DFT results

compound	space group	method	result
Cu₄MgTi	P4/mmm	r2SCAN	quadrupole coupling size (Ti) 6.88 MHz; highest NQR line (Ti) 1.47 MHz
InSbTe₂	P2₁/m	r2SCAN+rVV10	quadrupole coupling size (Sb) 109 MHz; highest NQR line (Sb) 32.7 MHz
Co₂LaZn₂	C2/m	r2SCAN	quadrupole coupling size (Co) 50.2 MHz; highest NQR line (Co) 10.6 MHz; field gradient Vzz (Zn) -7.03 ×10²¹ V/m²; field gradient's asymmetry (Zn) 0.69; quadrupole coupling size (Zn) 20.7 MHz; highest NQR line (Zn) 5.78 MHz
Sr2NiAuAs2	P-6m2	r2SCAN	quadrupole coupling size (Ni) 5.12 MHz; highest NQR line (Ni) 2.56 MHz